Calculated properties

α-aluminium oxide, Ge at the Al position, charge state -1; PBEsol (partly with r²SCAN force constants) + T-matrix (remark: not checked against measurements; the defect's scattering is probably a little low; a charged defect's resonance can depend on the cell's size); lowest resonant phonon-scattering frequency, sharp or broad, from the scattering phase shifts 3.9 THz
B3 aluminium phosphide, B at the Al position, charge-neutral; HSE06 (partly with r²SCAN force constants) + T-matrix (remark: not checked against measurements); lowest resonant phonon-scattering frequency, sharp or broad, from the scattering phase shifts 6.6 THz
beta-carborundum, Al at the C position, q = +3, 2S = 2, relaxed to a structure like Al_i + adjacent vacancy; PBEsol (partly with r²SCAN force constants) + T-matrix (remark: not checked against measurements; the defect's scattering is probably a little low; a charged defect's resonance can depend on the cell's size; leaves out scattering by the defect's spin or reorientation; from a small supercell, whose images affect the defect strongly); lowest resonant phonon-scattering frequency, sharp or broad, from the scattering phase shifts 4.5 THz
ZnInGaO4 (IGZO) [R3m, rhombohedral], Li at an interstitial site, ordered cell, defect charge +1; r²SCAN + T-matrix (remark: not checked against measurements; the defect's scattering is probably a little low; a charged defect's resonance can depend on the cell's size; the real, disordered material conducts heat much less well); lowest resonant phonon-scattering frequency, sharp or broad, from the scattering phase shifts 4.1 THz
MgO [Fm-3m], interstitial C, neutral, 2 unpaired electrons; r²SCAN + T-matrix (remark: not checked against measurements; leaves out scattering by the defect's spin or reorientation); lowest resonant phonon-scattering frequency, sharp or broad, from the scattering phase shifts 5.1 THz
wurtzite ZnO [P63mc], Cd on Zn's site, neutral; r²SCAN + T-matrix (remark: not checked against measurements); lowest resonant phonon-scattering frequency, sharp or broad, from the scattering phase shifts 2.2 THz
AlN (aluminium nitride), W at an interstitial site, charge-neutral; r²SCAN + T-matrix (remark: not checked against measurements); lowest resonant phonon-scattering frequency, sharp or broad, from the scattering phase shifts 4.5 THz
alpha-Ga2O3 [R-3c], As on O's site, charge +5, As relaxed off the site, like an interstitial beside a vacancy; PBEsol (partly with r²SCAN force constants) + T-matrix (remark: not checked against measurements; the defect's scattering is probably a little low; a charged defect's resonance can depend on the cell's size); lowest resonant phonon-scattering frequency, sharp or broad, from the scattering phase shifts 1.6 THz
InAs (indium(III) arsenide), P at the In position, charge state +2; HSE06 (partly with r²SCAN force constants) + T-matrix (remark: not checked against measurements; the defect's scattering is probably a little low; a charged defect's resonance can depend on the cell's size); lowest resonant phonon-scattering frequency, sharp or broad, from the scattering phase shifts 2.6 THz
beta-trisilicon tetranitride, Li at an interstitial site, charge state +1; r²SCAN + T-matrix (remark: not checked against measurements; the defect's scattering is probably a little low; a charged defect's resonance can depend on the cell's size; this method makes the pure crystal's conductivity far too high; rough, as an atom is too loosely held to be harmonic); lowest resonant phonon-scattering frequency, sharp or broad, from the scattering phase shifts 3.2 THz
cubic diamond (carbon), substitutional Y impurity, charge state +1; r²SCAN + T-matrix (remark: not checked against measurements; rough, as its electronic state depends on the k-points; rough, as a distortion around the defect is nearly unstable; its structure depends on the supercell's size); lowest resonant phonon-scattering frequency, sharp or broad, from the scattering phase shifts 1.8 THz
zinc-blende GaAs [F-43m], Cr on Ga's site, neutral, 3 unpaired electrons; r²SCAN + T-matrix (remark: not checked against measurements; leaves out scattering by the defect's spin or reorientation; rough, as its electronic state depends on the k-points); lowest resonant phonon-scattering frequency, sharp or broad, from the scattering phase shifts 0.99 THz